DFT results

With harmonic transition-state theory on r²SCAN+rVV10//rev-vdW-DF2, we obtain for N₂ dissociation (N₂* → 2 N*) on Mo(110) with 7.1 preadsorbed NH per nm² (in-plane cell area 1.12 nm²) (remark: the same calculation in rev-vdW-DF2 missed its lab check on clean surfaces' barriers; the layer has a lower arrangement that the search missed; the layer rearranges into a higher form than its reference, and a lower one may exist; the search may have missed a lower arrangement of the layer; any barrier to entering the layer is left out) a log10 of the reaction probability per collision from the gas (300 °C, if the layer doesn't block it) of -0.1.